DFT results

Formula  Symmetry  Method  Result
Au-Zn-Ga compound Au2Zn4Ga  C2/m  r2SCAN  worst-axis resistivity scaling figure of merit ρ0 × λ 14.9 ×10⁻¹⁶ Ω m²
Sr-La-Mg-Ru compound SrLa2MgRu  P4/mmm  r2SCAN  worst-axis resistivity scaling figure of merit ρ0 × λ 30.7 ×10⁻¹⁶ Ω m²
copper germanide (Cu6Ge5)  C2/c  r2SCAN  worst-axis resistivity scaling figure of merit ρ0 × λ 12.4 ×10⁻¹⁶ Ω m²
Y2AlSn2  Immm  r2SCAN  worst-axis resistivity scaling figure of merit ρ0 × λ 27.1 ×10⁻¹⁶ Ω m²
lithium tin iodide (LiSn3I8)  R-3m  r2SCAN+rVV10  worst-axis resistivity scaling figure of merit ρ0 × λ 58.9 ×10⁻¹⁶ Ω m²
Hf-Zn-Al compound HfZn11Al  C2/m  r2SCAN  worst-axis resistivity scaling figure of merit ρ0 × λ 22.2 ×10⁻¹⁶ Ω m²
Y8Ge5As  I-4  r2SCAN  worst-axis resistivity scaling figure of merit ρ0 × λ 39.3 ×10⁻¹⁶ Ω m²; transport spin polarisation 39 %
Pt-Ag-Au compound PtAg5Au4  P4/mmm  r2SCAN  worst-axis resistivity scaling figure of merit ρ0 × λ 16.4 ×10⁻¹⁶ Ω m²
AuNb2Te4  C2/m  r2SCAN+rVV10  worst-axis resistivity scaling figure of merit ρ0 × λ 29.0 ×10⁻¹⁶ Ω m²
Ca-Ir-Zn compound Ca3Ir2Zn3  Cmcm  r2SCAN  worst-axis resistivity scaling figure of merit ρ0 × λ 35.3 ×10⁻¹⁶ Ω m²
Sc3MoMn8  P1  r2SCAN  worst-axis resistivity scaling figure of merit ρ0 × λ 54.8 ×10⁻¹⁶ Ω m²
Zr-Pt-Al compound ZrPtAl2  Cmcm  r2SCAN  worst-axis resistivity scaling figure of merit ρ0 × λ 19.9 ×10⁻¹⁶ Ω m²
V2Pd6Cu  Fmmm  r2SCAN  worst-axis resistivity scaling figure of merit ρ0 × λ 23.3 ×10⁻¹⁶ Ω m²
Ir-Pt compound Ir4Pt  Immm  r2SCAN  worst-axis resistivity scaling figure of merit ρ0 × λ 5.73 ×10⁻¹⁶ Ω m²
Rh-Ir-Ga compound RhIr2Ga4  I4/mmm  r2SCAN  worst-axis resistivity scaling figure of merit ρ0 × λ 17.8 ×10⁻¹⁶ Ω m²
platinum rhodium telluride (PtRh3Te8)  C2/m  r2SCAN+rVV10  worst-axis resistivity scaling figure of merit ρ0 × λ 24.4 ×10⁻¹⁶ Ω m²